First-principles data

| Crystal | Space group | System | Theory | Remark | Result |
|---|---|---|---|---|---|
| ordered Ta₀.₅Nb₀.₅C | P6̄m2 | - | PET-MAD-S 1.6 (machine-learned potential) | - | volume per atom 11.7 Å³/atom |
| CuBa₂O₂Br | R3̄m | - | PBE+D3(BJ) | doubtful | hole effective mass (harmonic mean over directions) 4.375 m0 |
| Ge₄S₂TeSe | Pm | superlattice period 3 + 3 | rVV10 | - | computed energy gap 0.65 eV |
| molybdenum(IV) selenide (MoSe₂) | - | nanosheet, 180°-twisted bilayer, Se-on-Se stacking | r2SCAN meta-GGA | - | computed direct gap Eg,dir 1.671 eV |